Computed values

## CrAlSe3 in Cmc21
PBEsol0 results
largest local magnetic moment (spin contribution): 3.159 μ_B

## VNi₅ in C2/m, #12, uniaxially strained by +0.5% along [001]
HSE06 results
mean density of states in a window of roughly ±0.2 eV centred on EF: 0.514 states/eV per atom
energy difference ΔE with respect to the unstrained lattice: 0.142 meV atom⁻¹
uniaxial stress (tension positive): 0.984 GPa

## Cs₃RbAu₂Bi₂ in Pm, #6
GGA-PBEsol results
atomic volume: 41.3 A^3/atom

## Mg₂HfZr₇Zn₂ in I4mm, #107, uniaxially strained by +1% along [001]
r²SCAN results
lowest zone-centre optic mode frequency (negative when imaginary): 75.79 cm⁻¹

## Ba₂ScAgO₄ in P4/mmm, #123
r²SCAN+D3(BJ)-ATM results
lowest zone-centre optic mode frequency (negative when imaginary): 80.40 cm⁻¹
average high-frequency dielectric constant: 4.493
direction-averaged n(0): 2.120
Δn (ne − no): 0.073

## Mg₂TeO₅ in Cmcm, #63
GGA-PBEsol results
atomic volume: 12.3 A^3/atom

## Fr₄SeS₅ in Cm, #8
r²SCAN results
ΔHf: -0.95 eV per atom

## ZrTa₂Mo₆ in P3̄1m, #162
GGA-PBEsol results
calculated band-gap energy: 0.00 eV

## Ti4Ga3Si5 in Cm
PET-OMat-S (machine-learned potential) results
atomic volume: 15.1 A^3/atom

## ZrMn2 in I4/mmm
r²SCAN results
crystal density: 7.840 g/cm³
⟨dNN⟩: 2.463 angstrom
a: 2.836 angstrom
unit-cell parameter c: 10.59 angstrom
mean Zr-site bond distance (CN = 8): 2.873 angstrom

## CSe in Pnma, #62, at 1 GPa
HSE06+D3 results
atomic volume: 26.7 A^3/atom

## Cd₂Zn₃Te₅ in I4̄m2, #119
r²SCAN results
atomic volume: 31.1 A^3/atom

## Pt₅GaP in P4/mmm, #123
vdW-DF3-opt1 results
atomic volume: 15.1 A^3/atom

## LaMnSbO₆ in P312, #149, -1% isotropic strain within the (101̄0) plane
GGA-PBEsol results
atomic volume: 12.9 A^3/atom

## Ba₂NF in R3̄m, #166, +1.6% isotropic strain within the (0001) plane
vdW-DF2 results
energy difference ΔE with respect to the unstrained lattice: 3.231 meV atom⁻¹
direction-averaged in-plane stress σip (positive for tension): 1.436 GPa

## Ca₂CoZnO₂Se₂ in P3m1, #156
HLE17 results
remark: not the ground state
largest local magnetic moment (spin contribution): 2.419 μ_B